## NaLi₄NbO₅ in P1̄
DFT-r2SCAN results
atomic volume: 10.2 Å³/atom

## LiCuFe₂S₄ in Pc
DFT-r2SCAN results
formation energy from the elements: -0.74 eV per atom

## Lu2MgSe4 in Fd-3m
an optimally tuned hybrid with spin-orbit coupling results
calculated energy band gap: 2.78 eV

## KCoCl₃ in Pnma
r²SCAN+U results
atomic volume: 23.0 Å³/atom

## ordered Rb₀.₅Li₀.₅NO₃ in Cm
DFT-r2SCAN results
net magnetic moment μ: 0.00 μB per atom

## GaCrWO₆ in P4̄2₁m
r²SCAN+U results
atomic volume: 10.4 Å³/atom

## beryllium arsenide in I4̄2d
r²SCANh results
calculated direct band gap: 1.34 eV
D_calc: 3.99 g cm⁻³

## ZrNi5 in P6/mmm
DFT-PBE results
atomic volume: 12.9 Å³/atom

## Re₃Al in Fm3̄m
DFT-r2SCAN results
D_calc: 16.87 g cm⁻³
energy above the convex hull of competing phases: 170 meV/atom
cohesive energy (E_coh): 6.61 eV per atom
DOS at the Fermi level: 0.75 per eV per atom

## Rh₂Ge₃S₃ in R3̄
DFT-r2SCAN results
atomic volume: 18.1 Å³/atom

## AgTe₂Br in P2₁/c
DFT-HSE06 results
calculated energy band gap: 1.73 eV

## Li₃EuMoN₄ in I222
DFT-r2SCAN results
calculated energy band gap: 0.00 eV